Calculations on the complex formed by a substitutional In impurity at the Hf site and a substitutional Nb impurity at the Hf site (In(Hf)–Nb(Hf)) in monoclinic HfO2 (#14) (charge -1, spin 1/2, about C1 symmetry, nucleus: Hf with 7 O at 2.05 to 2.25 Å, 3.4 Å from the atom with the most spin) with r2SCAN on HSE06 geometries yield a Voronoi spin population of the atom of 0.009 electrons. Calculations on a substitutional Tc impurity at the Si site (Tc(Si)) in α-quartz O2Si (#154) (charge +1, spin 1, about C2 symmetry, nucleus: Tc with 4 O at 1.80 Å, part of the defect and with the most spin) with HSE yield a Voronoi spin population of the atom of 1.379 electrons, a PAW-sphere s spin population of the atom of 0.005 electrons, a PAW-sphere p spin population of the atom of -0.006 electrons, a d-orbital spin population in the atom's PAW sphere of 1.364 electrons and a f-orbital spin population in the atom's PAW sphere of -0.001 electrons.